Calculated properties

Q: What does SevenNet-l3i5 (machine-learned potential) give for Zr2TiPdNi3P4 (Pm)?
A: The compression modulus is 147 GPa.

Q: What does PBEsol give for Ni substituting for Co in Ru2CoCu2Al5 (P4mm) (1 in 4) (remark: doubtful)?
A: The near-Fermi-level density of states (DOS, window half-width ≈ 0.4 eV) is 0.418 states/eV per atom and the net spin magnetic moment per cell is 0.830 μ_B.

Task: estimate the PET-OMat-S (machine-learned potential) result for iron substituting for titanium (FeTi) in Ti₂Ag (I4/mmm) (1 in 18).
Answer: energy of substitution 0.94 eV

Q: What does HSE06+D3(BJ) give for a sheet of W3Mo2S7Se3 (Cm) (1 layer)?
A: The m_e* is 0.36 m₀.

Task: estimate the HSEsol result for the (100) facet of Nb₂Ni (I4/mcm) (9.2 Å film).
Answer: E_vac − E_F 3.66 eV

Task: estimate the BLYP result for BaRh₂Sn (P6₃/mmc).
Answer: near-Fermi-level density of states (DOS, window half-width ≈ 0.2 eV) 0.677 states/eV per atom

Q: What does LDA give for the (11-20) surface of KNaCu2Te2 (P-3m1) (11.0 Å film) (remark: doubtful: it includes the strain energy of another functional's geometry)?
A: The surface energy γ is 0.53 J/m².

Q: What does HSE06 give for a neutral nitrogen interstitial defect (Nᵢ) in ScHf₃Al₈ (P3m1) (36-atom cell, from the pure elements) (remark: doubtful: it includes the strain energy of another functional's geometry)?
A: The formation energy E_f is -0.72 eV.